rhombohedral Al8Mn5 was studied in r2SCAN+rVV10 (remark: doubtful: it includes the strain energy of another functional's geometry), where its energy of formation equals -0.18 eV per atom. Experimentally, Al8Mn5 (R3m) has a formation enthalpy of -0.136 eV/atom (298 K). Within r2SCAN+D3(BJ), a two-dimensional structure of ZnSnO3 (zinc metastannate) [R3m, rhombohedral] (1L nanosheet) is found to have an energy of formation of -1.56 eV per atom.